* Au(100) (Fm-3m) on SrBi2O4(100) (C2/m): r²SCAN+rVV10 closest atomic contact across the interface 2.64 Å, interface dipole 1.44 eV
* Fm-3m ScB12(111) on R-3c Ga2O3(0001): r²SCAN+rVV10 with HSE06 band edges (remark: this method failed a lab check: a barrier's change between two metals on one substrate) Schottky barrier Φn 1.22 eV, Schottky barrier Φp 3.42 eV